Calculated properties

Within r²SCAN+rVV10, the etch step (*O)(*Si)(*SiF)SiF + F(g) → (*O)(*Si)SiF2 + *SiF• (F• breaking the Si-Si dimer bond; O inserted in one of its back bonds) on Si(100)-(2×1), with one F on each dimer atom (1.18 nm² cell) is found to have a new silicon–fluorine bond length in the product of 1.58 Å.
Within hybrid DFT (HSE06), the Ag–S complex (Ag_Zn–S_O) in zinc monoxide (lowest-energy configuration for each charge state) (remark: not checked against measurements) is found to have a minimum principal component of the elastic dipole tensor for q = 0 (positive = expansive) of 11.9 eV, an intermediate eigenvalue of the elastic dipole tensor in charge state 0 (positive for lattice expansion) of 18.2 eV and a maximum eigenvalue of the elastic dipole tensor Pij for q = 0 (positive = expansive) of 18.2 eV.
Within rev-vdW-DF2, the band of the O-H stretch of hydrogen-bonded OH bonded to Si (one mode per cell) at the reacting site after the step O-Ru(C5H5)* + HCOOH → O-Ru(O2CH)* + CpH (earlier: RuCp2 binds at O-H and loses Cp as CpH) on hydroxylated α-cristobalite SiO₂(101) (single silanols, 4.9 OH/nm²) (computational cell 1.6 nm² in area) (remark: such values missed their lab check in r2SCAN+rVV10; the product may have lower forms) is found to have a vibrational frequency in the harmonic approximation of 3339 1/cm.
Au incorporated on the In sublattice in bixbyite diindium trioxide (charge +1, spin 1/2, on the In site with 6 O at a mean 2.18 Å, about Ci symmetry, nucleus: In with 6 O at 2.11 to 2.23 Å, 3.84 Å from the atom with the most spin, mean of 2 alike) was studied in hybrid DFT (HSE06) (remark: this charge is never the stable one; the isotropic part lacks core polarization), where its ¹¹⁵In isotropic hyperfine constant equals -5.13 MHz and its ¹¹⁵In dipolar hyperfine coupling T (A∥ = A_iso + 2T) equals 0.56 MHz.